{"compound": "Ge(100)-(2×1) with one Cl on each dimer atom and adsorbed N2O", "system": "non-dissociative adsorption, θ = 0.78 nm⁻²", "method": "r2SCAN+rVV10", "shortest nonbonded O···Ge distance between adsorbate O and surface Ge [Å]": 3.16, "largest change in d(N–O) from the free to the adsorbed molecule [Å]": 0.007, "maximum adsorption-induced N–N bond length change [Å]": -0.005}
{"compound": "MeCHO adsorbed on Si0.5Ge0.5(100)-(2×1), with one H on each dimer atom", "system": "non-dissociative adsorption, θ = 0.82 nm⁻²", "method": "r2SCAN+rVV10", "remark": "one random arrangement of the alloy; at best metastable, as a reacted form is lower in r2SCAN+rVV10", "shortest nonbonded O···Ge distance between adsorbate O and surface Ge [Å]": 3.13, "largest change in d(C–O) from the free to the adsorbed molecule [Å]": 0.006, "maximum adsorption-induced C–C bond length change [Å]": -0.004, "largest change in d(C–H) from the free to the adsorbed molecule [Å]": -0.003}